DFT results

- Ge (Fd-3m), P substituting for Ge at the 90° Shockley partial, Burgers vector 1/6⟨112⟩, line along ⟨110⟩, glide plane (111), core structure: glide set, with the single-period reconstruction, one defect per 16.1 Å of line: r²SCAN nearest-neighbour distance of P in the bulk, charge state +1 2.43 Å, Lowdin charge of P, bulk defect in charge state +1 0.07 e